Computed values

La2ScIr4Ga3 in P-4m2 | r2SCAN | interband ε2 (0.5 eV) 55 | interband ε2 (0.75 eV) 18 | interband ε2 (1 eV) 20 | interband ε2 (1.25 eV) 26 | interband ε2 (1.5 eV) 23 | interband ε2 (2 eV) 19
Li4CrReO6 in C2 | HSE06 | theoretical band gap 1.69 eV
Ni3Rh4Ir in C2/m | r2SCAN | sizes of spin moments (with spin-orbit coupling, Ni) 0.90 μB | sizes of spin moments (with spin-orbit coupling, Ir) 0.27 μB | net spin moment (with spin-orbit coupling) 4.89 μB per formula unit
C12H10CoN6O6 in P21/c | r2SCAN+rVV10 | net moment 0.09 μB/atom
Y4As3Se in I4/mmm | r2SCAN | permittivity at 633 nm (ε1) 8.2 | permittivity at 633 nm (ε2) 5.1
Y5Rh2O12 in C2/m | r2SCAN | plasma frequency 0.92 eV | rms Fermi velocity 1.28 ×10⁵ m/s | resistivity times mean free path 80.5 ×10⁻¹⁶ Ω m² | lowest plasma frequency 0.23 eV | highest plasma frequency 1.37 eV | resistivity times mean free path along best axis 38.7 ×10⁻¹⁶ Ω m²
CaPtIn6 in P4/mmm | r2SCAN | mean Bader charge (Ca) 1.41 e | mean Bader charge (Pt) -1.31 e | mean Bader charge (In) -0.02 e
Ca2AuZn in P21/m | r2SCAN | elastic constant (C46) -1.2 GPa